{"formula": "•N≡Si2Ga dangling bond with an added H, near the interface of Si3N4 on polar-face Al0.25Ga0.75N", "case": "Al0.25Ga0.75N(0001) metal face/a-Si3N4 interface 1, 1.3 Å into the Si3N4", "xc": "r2SCAN", "remark": "one site in one model; a lower structure may be missing; the defect moves or rebonds away from this site; not checked against measurements", "H binding energy (positive if bound) relative to interstitial H 5.7 Å into amorphous Si3N4, Fermi level at the CBM of Al0.25Ga0.75N [eV]": -0.72}